Calculated properties

We ran r2SCAN on Ba2Pd6As3 in P-62m, #189 and found that its ρ is 8.28 g/cc.
When epsilon carbide (Fe3C) is calculated with r2SCAN, the ρ is 7.33 g/cc. As measured, Fe3C (cementite, Pnma) has a density of 7.7 g/cm³ (300 K, powder X-ray diffraction).
We ran r2SCAN+rVV10 on LaBi2 in Cmcm, #63 and found that its ρ is 9.68 g/cc.
When CePd2Al8 in C2/m, #12 is calculated with r2SCAN, the ρ is 4.86 g/cc.
We ran r2SCAN on YCoRh in Imma, #74 and found that its ρ is 8.26 g/cc.
We ran r2SCAN on Cr8N in P42/mnm, #136 and found that its ρ is 6.52 g/cc.
When NaZn4Sb3 in P63/mmc, #194 is calculated with r2SCAN, the ρ is 5.44 g/cc.
We ran r2SCAN on In6GaSn2 in C2/m, #12 and found that its ρ is 7.07 g/cc.
When Rb2CoCl4 in Pnma is calculated with r2SCAN+U+rVV10, the ρ is 3.01 g/cc.
When Au5Bi4 in I4/mmm, #139 is calculated with r2SCAN, the ρ is 14.2 g/cc.
When Ba3Sr2As3 in P63/mcm, #193 is calculated with r2SCAN+rVV10, the ρ is 4.90 g/cc.
When Zr6Pd7Ga16 in Fm-3m, #225 is calculated with r2SCAN, the ρ is 8.37 g/cc.
We ran r2SCAN on Ca4V2O9 in P-3c1, #165 (remark: elastically unstable) and found that its ρ is 3.61 g/cc.
When Hf2TaAu in P4/mmm, #123 is calculated with r2SCAN (remark: elastically unstable), the ρ is 15.5 g/cc.
We ran r2SCAN on In4Sn in C2/m, #12 (remark: elastically unstable) and found that its ρ is 7.23 g/cc.
When CaWBO5 in C2/c is calculated with r2SCAN+U, the ρ is 5.99 g/cc.
When BaCu2GeSeS3 in P1, #1 is calculated with r2SCAN, the ρ is 4.47 g/cc.
We ran r2SCAN on NiPt6Sn in P4/mmm, #123 and found that its ρ is 18.2 g/cc.
We ran r2SCAN on CsPrMo2O8 in Pccm (remark: elastically unstable) and found that its ρ is 4.77 g/cc.
When AgHfO(AsO4) in C2/c, #15 is calculated with r2SCAN, the ρ is 6.63 g/cc.
We ran r2SCAN on magnetoplumbite-type lead hexaaluminate and found that its ρ is 4.68 g/cc. Measurements on it find a density of 4590 kg/m³.
When Cu2CrO4 in Fd-3m, #227 is calculated with r2SCAN+U, the ρ is 5.75 g/cc.
We ran r2SCAN on VAl14 in P42/mnm and found that its ρ is 2.99 g/cc.
When CaAl4 in I4/mmm, #139 is calculated with r2SCAN, the ρ is 2.34 g/cc. When CaAl4 (phase not stated) is measured, the density is 2.33 g/cm³ (X-ray density).
When C7H9Br4NTi in Aea2, #41 is calculated with r2SCAN+rVV10, the ρ is 2.53 g/cc.
When Ag2AuF3 in C2/m, #12 is calculated with r2SCAN, the ρ is 8.48 g/cc.
When BaSnAsO in P63mc, #186 is calculated with r2SCAN+rVV10 (remark: elastically unstable), the ρ is 5.51 g/cc.
We ran r2SCAN+U on CuNiPdO4 in Imma, #74 (remark: elastically unstable) and found that its ρ is 6.56 g/cc.
We ran r2SCAN+rVV10 on C20H20AgF6N4P in I-4, #82 and found that its ρ is 1.80 g/cc.
We ran r2SCAN+rVV10 on Ba8Bi5F in I-4 and found that its ρ is 6.24 g/cc.
When CaCo3Rh4O12 in Im-3, #204 is calculated with r2SCAN+U, the ρ is 6.71 g/cc.
We ran r2SCAN on Ba2SmOsO6 in Fm-3m, #225 and found that its ρ is 7.77 g/cc.